Computed values

1. Ru(CO)3⁻ + NH3⁺ ion-pair channel of gas-phase Ru(CO)3(NH3) under electron impact: PBE0-D3(BJ)//ωB97X-D3(BJ) (remark: not checked against measurements) thermochemical onset at 0 K 9.66 eV
2. the gas-phase dissociative electron attachment e⁻ + SiFBr2 → SiBr2⁻ + F: ωB97M-V//ωB97X-D3(BJ) (remark: not checked against measurements) thermochemical onset at 0 K 3.16 eV
3. electron-impact fragmentation of WOBr4 gas into the cation WOBr3⁺ and the atomic anion Br⁻: r2SCAN-D4//ωB97X-D3(BJ) (remark: not checked against measurements) thermochemical onset at 0 K 6.60 eV
4. gas-phase dissociative ionization e⁻ + AlMe2(NCO) → AlMe2⁺ + NCO + 2 e⁻: CCSD(T)//ωB97X-D3(BJ) (remark: not checked against measurements) thermochemical onset at 0 K 11.67 eV
5. gas-phase dissociative ionization e⁻ + SiMe2(OH)2 → SiMe(OH)2⁺ + CH3 + 2 e⁻: PBE0-D3(BJ)//ωB97X-D3(BJ) (remark: not checked against measurements) thermochemical onset at 0 K 10.29 eV
6. NH2⁻ + Cl dissociation channel of electron attachment to an isolated NH2Cl molecule: r2SCAN-D4//ωB97X-D3(BJ) (remark: not checked against measurements) thermochemical onset at 0 K 1.92 eV
7. gas-phase dissociative electron attachment e⁻ + Ir(Me-amd)(CO)2 → Ir(Me-amd)(CO)⁻ (rearranged) + CO, Me-amd: N,N'-dimethylacetamidinato: B2GP-PLYP-D3(BJ)//ωB97X-D3(BJ) (remark: not checked against measurements) thermochemical onset at 0 K 1.66 eV
8. the gas-phase dissociative electron attachment e⁻ + GeH2(OMe) → GeH2⁻ + OCH3: ωB97M-V//ωB97X-D3(BJ) (remark: not checked against measurements) thermochemical onset at 0 K 1.50 eV
9. CF2I⁺ + F + 2e⁻ channel in electron ionization of gaseous CF3I: r2SCAN-D4//ωB97X-D3(BJ) thermochemical onset at 0 K 13.15 eV
10. gas-phase electron-impact dissociative ionization SiF3(OSiH3) + e⁻ → SiH3O⁺ (rearranged) + SiF3 + 2e⁻: PBE0-D3(BJ)//ωB97X-D3(BJ) (remark: not checked against measurements) thermochemical onset at 0 K 12.19 eV
11. dissociative ionization of gaseous SbH2(NH2) by electron impact to give SbH2 + NH2⁺ + 2 e⁻: PBE0-D3(BJ)//ωB97X-D3(BJ) (remark: not checked against measurements) thermochemical onset at 0 K 13.57 eV
12. the gas-phase dissociative ionization e⁻ + Zr(vinyl)Cl3 → ZrCl3⁺ + C2H3 + 2 e⁻: r2SCAN-D4//ωB97X-D3(BJ) (remark: not checked against measurements) thermochemical onset at 0 K 10.99 eV